Simulation summary

indium monosulfide (No. 58), rhodium substitutional on indium, substituted fraction x = 1/16 | PBEsol (remark: doubtful: it relaxed to a cell whose proportions differ from the given one's by over 8%) | substitutional energy 0.72 eV
RhLaBN (No. 129), yttrium substitutional on lanthanum, substituted fraction x = 1/8 | rev-vdW-DF2 (remark: doubtful: it includes the strain energy of another functional's geometry) | substitutional energy -0.18 eV
AgCrY2C (No. 123), zirconium substitutional on yttrium, substituted fraction x = 1/12 | MS1 (remark: doubtful: it includes the strain energy of another functional's geometry) | substitutional energy 0.30 eV
ReSrO3 (No. 12), vanadium substitutional on rhenium, substituted fraction x = 1/6 | PBEsol | substitutional energy -1.45 eV
Bi2Se3O10 (No. 15), indium substitutional on bismuth, substituted fraction x = 1/4 | PBEsol | substitutional energy 0.07 eV
CuNi4La (No. 216), cadmium substitutional on copper, substituted fraction x = 1/4 | PBEsol | substitutional energy -0.66 eV
FeHf5Sb2 (No. 15), molybdenum substitutional on iron, substituted fraction x = 1/4 | N12 | substitutional energy 0.80 eV
AgZnInSe3 (Cm), Tl substituting for In, 1 in 6 | mBEEF (remark: doubtful: it includes the strain energy of another functional's geometry) | substitutional energy 1.02 eV